First-principles data

Compound & Symmetry & System & Method & Remark & Result \\
\hline
CoPtNi$_3$Al$_3$ & Pm, No. 6 & neutral missing aluminum atom (VAl) (site 2 of 3), 24-atom cell, from the pure elements & r²SCAN+rVV10 & - & defect formation energy 3.27 eV \\
TaNb$_6$Mo$_2$(001) slab & C2/m, No. 12 & 9.2 Å film & MS1 & doubtful: it includes the strain energy of another functional's geometry & surface energy γ 2.55 J/m² \\
Ni$_3$InN & Pm-3m, No. 221 & substitutional aluminum on the indium site (AlIn), 1 in 8 & HSE & - & density of states within about 0.4 eV of the Fermi energy 0.196 states/eV per atom \\
ordered FeTe$_{1.5}$Se$_{0.5}$ & Pm, No. 6 & - & HSE & - & lattice parameter a 5.116 Å; lattice parameter b 3.834 Å; c 6.152 Å \\
silver antimonate (AgSbO$_3$) & C2/m, No. 12 & substitutional arsenic on the antimony site (AsSb), 1 in 6 & GGA-PBEsol & - & substitution energy E$_{sub}$ 0.62 eV \\
vanadium (V) & Im-3m, No. 229 & substitutional molybdenum atom (Mo$_\text{V}$), 1 in 32 & GGA-PBEsol & - & substitution energy E$_{sub}$ -0.34 eV \\
cesium strontium fluoride (CsSrF$_3$) & Pm-3m, No. 221 & substitutional chlorine on the fluorine site (ClF), 1 in 21 & HSE & - & substitution energy E$_{sub}$ 1.98 eV \\
La$_2$Au$_4$Ga$_3$Si & C222, No. 21 & substitutional copper on the gold site (CuAu) (site 1 of 3), 1 in 12 & HSE & - & density of states within about 0.4 eV of the Fermi energy 0.407 states/eV per atom \\